## near-interface C_O plus H in an a-SiO<sub>2</sub>/a-InGaZnO<sub>4</sub> stack, 1.2 Å into the a-SiO<sub>2</sub> from interface 1
r²SCAN results
remark: one site in one model; a metastable level in HSE06; includes a wider rearrangement of the stack; an unsure charge correction; its depth differs with its charge; the same calculation in HSE06 missed its lab check
+2/+1 trap level above the valence band edge of amorphous InGaZnO<sub>4</sub>: 0.96 eV